Calculated properties

[HSE06 on r2SCAN geometries] amorphous InGaZnO4 with a low mass density of 4.75 g cm⁻³, Ga atom (neighbours O at 1.84, 1.84, 1.85 and 1.85 Å; nearest metal Ga at 2.88 Å; 5.58 Å from the defect) at an O vacancy (charge +1; the missing O was bonded to 1 In, 1 Ga and 2 Zn; nearest metals Zn at 2.1 Å, Ga at 2.2 Å, In at 2.4 Å, Zn at 2.9 Å and Zn at 2.9 Å) (remark: a learned potential made the glass; this form is never the stable one in HSE06): s-orbital spin population in the atom's PAW sphere = 0.004 electrons, p contribution to the atom's net spin in its projector augmented-wave (PAW) sphere = 0.004 electrons, spin-up minus spin-down d occupation in the atom's PAW sphere = 0.001 electrons